DFT results

Q: What does PBEsol give for a (010)-oriented surface of orthorhombic InPd<sub>4</sub>Sb<sub>3</sub> (indium palladium antimonide) [Imm2] (16.8 Å thick film)?
A: The DOS near E<sub>F</sub> (about ±0.2 eV) is 0.561 states/eV per atom.

Q: What does r2SCAN give for orthorhombic intermetallic Mg<sub>4</sub>La<sub>2</sub>NiAu [Amm2]?
A: The unit-cell parameter a is 8.177 Å, the b is 4.481 Å and the c lattice constant is 10.31 Å.

Q: What does PBEsol give for Co substituting for Rh (site 4 of 4) in W2Rh9Zn [P4/mmm] (5.56% Co)?
A: The DOS near E<sub>F</sub> (about ±0.4 eV) is 0.804 states/eV per atom.

Q: What does HSEsol give for the rhombohedral intermetallic Y<sub>4</sub>PdZn<sub>2</sub>Al(10-10) surface [R-3m] (4.3 Å thick film) (remark: doubtful: it includes the strain energy of another functional's geometry)?
A: The specific surface energy is 1.3 J/m².